Bi5O7I in Ibca / Meep, on r2SCAN with the gap of HSE06 / wire grid polarizer contrast ratio at 365 nm: 0.5 dB / transmittance of the wire-grid polariser at a wavelength of 365 nm: 96 %
tetragonal Al2GeTe in I-42d / r2SCAN / BTE-calculated LTC along the a axis at 300 K using r2SCAN: 22.91 W/m-K / lattice thermal conductivity along the b axis at 300 K (BTE, r2SCAN): 22.91 W/m-K / lattice thermal conductivity along [001] at 300 K obtained by solving the BTE with r2SCAN force constants: 21.44 W/m-K / Λ at κ_cum/κ_L = 0.5 (r2SCAN phonon BTE, 300 K): 374.0 nm / isotope-pure κ_ph at T = 300 K, averaged over directions (BTE, r2SCAN): 23.65 W/m-K / four-phonon contribution to the total scattering rate of heat-carrying phonons at 300 K (BTE, r2SCAN): 9.0 %
pyrite-type SiN2 / r2SCAN / BTE-calculated LTC along the a axis at 300 K using r2SCAN: 216.65 W/m-K / lattice thermal conductivity along the b axis at 300 K (BTE, r2SCAN): 216.65 W/m-K / lattice thermal conductivity along [001] at 300 K obtained by solving the BTE with r2SCAN force constants: 216.65 W/m-K / Λ at κ_cum/κ_L = 0.5 (r2SCAN phonon BTE, 300 K): 181.8 nm / isotope-pure κ_ph at T = 300 K, averaged over directions (BTE, r2SCAN): 234.74 W/m-K / four-phonon contribution to the total scattering rate of heat-carrying phonons at 300 K (BTE, r2SCAN): 2.0 %
LaTe3 in Cmcm / G0W0 from r2SCAN (remark: a lower bound) / τ_e at 2 eV (G₀W₀): 32.9 fs / mean free path for inelastic scattering of 2 eV electrons at the G0W0 level: 8.8 nm
tetragonal CaSc2Pt3 in P4/mmm / r2SCAN / net magnetization: 0.0 μB per atom
Aurivillius-phase strontium bismuth niobium oxide in Cmc2_1, (111) facet / r2SCAN+rVV10 / surface energy σ: 1.1 J/m²
orthorhombic BaZnGeSe4 in Ama2 / r2SCAN / r2SCAN electronic dielectric constant: 5.50
orthorhombic GdNi in Cmcm / r2SCAN / K_0: 75 GPa
alpha-samarium sesquisulfide / r2SCAN / mean atomic volume: 23 A^3/atom
orthorhombic La3InTe2 in Immm / r2SCAN / mean atomic volume: 35 A^3/atom
monoclinic Sn3WO6 in C2/c / r2SCAN, of the electrons alone, at long wavelengths / double refraction: 0.150 / refractive index (RI): 2.306
rhombohedral InSn2S4 in R-3m / r2SCAN+rVV10 / degree of current spin polarization (negative when minority-spin dominated): 0.00 % / square root of the Fermi-surface average of v_F²: 4.44 10⁵ m/s / lowest Drude plasma frequency in any crystal direction: 2.41 eV / ρλ: 28.5 10⁻¹⁶ Ω m² / resistivity–mean free path product along the most favorable axis: 24.6 10⁻¹⁶ Ω m² / (ρλ)_max (worst axis): 41.8 10⁻¹⁶ Ω m²